Crystal & Space group & Theory & Remark & Atomic volume [Å^3/atom] \\
\hline
W$_{2}$TiVO$_{8}$ & Imm2, orthorhombic & CHGNet 0.3.0 (machine-learned potential) & doubtful: it relaxed to a cell whose proportions differ from the given one's by over 8% & 11.5 \\
Sc$_{2}$Zn$_{3}$Si & Fmmm, orthorhombic & HSE06 & - & 17.0 \\